SiSn in #186 by GGA-PBE => computed smallest direct gap 0.365 eV